According to N12, zinc blende cadmium(II) selenide (-1.5% strain applied along the [110] axis) has a lowest optical phonon at the zone centre (negative if imaginary) of 161.9 cm⁻¹.
At the PBEsol level, RbVOBr3Cl (P1) shows a mean distance from Cl to its nearest neighbour of 2.247 Å.
According to HSE06+D3(BJ), ruthenium diselenide (C2/m) (under +3.6% shear between [001] and [010]) has a calculated band gap of 0.00 eV. Experiment gives unstrained RuSe2 (Pa-3) a band gap of 0.9 eV.
At the r²SCAN+rVV10 level, ZrMoSe3Te (P3m1) (at 4 GPa) shows a lattice constant a of 3.442 Å, a lattice constant c of 12.91 Å, a density of 6.915 g/cm³ and a mean distance to the nearest neighbour of 2.628 Å.
At the optB88-vdW level, CdSnAsSb (R3m) shows a formation energy of -0.04 eV/atom.
According to OFR2, B3PAsSb (Imm2) has an electron effective mass of 0.34 m_e.
According to PBEsol, BaMgCuAs2 (I-4m2) has a volume of 22.0 Å³/atom.
According to r2SCAN, the Ni-Au compound Ni4Au (R-3m) (at 8 GPa) has a magnetic moment of 0.58 μB/atom.
At the PBEsol level, magnesium orthogermanate (Cmc2_1) (at 5 GPa) shows a static dielectric constant of 17.3.
At the HSE06 level, RbLiZnF6 (rubidium lithium zinc fluoride) (P312) shows a volume of 15.9 Å³/atom.
According to Stillinger-Weber (force field), Cd5SSe4 (R3m) has a shear modulus (Hill average) of 32.99 GPa, a Young's modulus (Hill average) of 82.49 GPa, an elastic constant C11 of 101.7 GPa, an elastic constant C12 of 33.40 GPa, an elastic constant C13 of 29.87 GPa and an elastic constant C33 of 105.3 GPa.
According to MACE-MPA-0 (machine-learned potential), Sr2Ru4Si3Ge (Amm2) (at 7.5 GPa) (remark: without LO-TO splitting) has a highest zone-center phonon of 363 cm-1.